Simulation summary

## cubic AsIn [F-43m], Se_As defect, charge +1
DFT (r2SCAN) results
off-centre shift of selenium relative to the lattice site: 0.00 Å